First-principles data

Crystal	Symmetry	System	Functional	Remark	Result	measured
Mn3Ni6InGa2	P-3m1	-	PET-OMat-S (machine-learned potential)	without LO-TO splitting	ω_max(Γ) 258 1/cm	-
SrPb3	Pm-3m	-	GGA-PBE	-	density of states within about 0.4 eV of the Fermi energy 0.448 states/eV per atom	-
AlTaCSi	R3m	(11-20) facet, 9.2 Å thick layer	revPBE	-	density of states within about 0.2 eV of the Fermi energy 0.325 states/eV per atom	-
In2PSb	R-3m	(11-20) facet, 4.0 Å thick layer	GGA-PBE	-	E_vac − E_F 4.67 eV	-
MgLu2Ga	Fm-3m	-	SCAN	-	density of states within about 0.2 eV of the Fermi energy 0.585 states/eV per atom; mean magnitude of the group velocity on the Fermi surface 4.092 10⁵ m/s	-
silicon carbide (SiC)	P6_3/mmc	(10-10) facet, 5.0 Å thick layer	r2SCAN+rVV10	doubtful: it includes the strain energy of another functional's geometry	E_surf 3.17 J/m2	SiC (phase not stated): mean surface energy 2.8 J/m² (ceramic)
Ga2BSbAs2	P3m1	(11-20) facet, 5.8 Å thick layer	r²SCAN	-	E_surf 0.79 J/m2	-
BeGeAsP	I2_12_12_1	-	HSE	-	theoretical band gap 1.36 eV	-
SnGeSSe	P2_1/m	-	rev-vdW-DF2	-	minimum optical phonon frequency ω_min at the Γ point (imaginary modes negative) 30.76 1/cm	-
Li3ZnSn	R3m	-	GGA-PBE	-	density of states within about 0.2 eV of the Fermi energy 0.215 states/eV per atom	-
La4N3HF2	Pm	-	GGA-PBEsol	-	density 6.253 g/cm3; average distance from each atom to its closest neighbor 2.427 Å; lattice parameter a 6.051 Å; lattice parameter b 3.960 Å; unit-cell edge length c 7.056 Å; lattice parameter β (conventional cell) 90.86 deg	-
NiClI	R3m	sheet, 3 layers	PBE+D3(BJ)	-	cleavage energy 0.33 J/m2	-
L11 NiCu	-	(10-10) facet, 4.3 Å thick layer	LDA	-	density of states within about 0.2 eV of the Fermi energy 1.348 states/eV per atom	-
Cu4Al3	R-3m	(11-20) facet, 5.4 Å thick layer	GGA-PBEsol	-	E_vac − E_F 4.30 eV	-
Fe2CoNi	Cm	(010) surface, 7.5 Å film	r2SCAN+rVV10	-	density of states within about 0.2 eV of the Fermi energy 0.704 states/eV per atom; electron spin polarization in an energy window around E_F -53.40 %; maximum local spin moment 3.147 μ_B	-
D03 Fe3Ni	-	-	r²SCAN	-	volume per atom 11.6 Å^3/atom	-